Computed values

BaPd(IO3)4 (P1); GGA-PBE; a-axis length 6.064 Å; lattice parameter b 7.549 Å; c lattice constant 8.211 Å; unit cell angle ∠(b, c) 105.16 °; beta 95.36 °; γ 112.72 °
CaTiSiO5 (C2/c); B3LYP; a-axis length 6.665 Å; lattice parameter b 8.736 Å; c lattice constant 7.104 Å; beta 114.26 °